- single Rh adatom at a B-type step on Rh(111) with W in every other edge site: RPBE (remark: the same calculation in r2SCAN+rVV10 missed its lab check on metal adatoms; the added element's arrangement is assumed) adatom adsorption energy at the lower step edge, referenced to the isolated atom (negative if bound) -4.950 eV